{"compound": "Li1 Pd2 Tl1", "space_group": "I4/mmm, No. 139", "system": "r2SCAN structure", "method": "HSE06 + Boltzmann transport with a constant mean free path", "remark": "the same calculation in r2SCAN missed its lab check; the mean Hall coefficient's sign depends on the scattering that is assumed; so anisotropic that a polycrystal's value can lie far from the mean", "ordinary low-field Hall coefficient RH for B ∥ a at 295 K (negative for electrons) [×10⁻¹⁰ m³/C]": -0.913, "initial slope dρ_H/dB of the ordinary Hall resistivity at 295 K for B ∥ c (negative if electron-like) [×10⁻¹⁰ m³/C]": 1.85, "directionally averaged low-field Hall coefficient R0 at T = 295 K [×10⁻¹⁰ m³/C]": 0.007}
{"compound": "FeSi-type PtAl", "method": "r²SCAN", "remark": "not checked against measurements", "electron-phonon coupling constant λ": 0.141, "transport e-ph coupling strength λtr": 0.145, "logarithmic average phonon frequency ω_log [meV]": 14.3}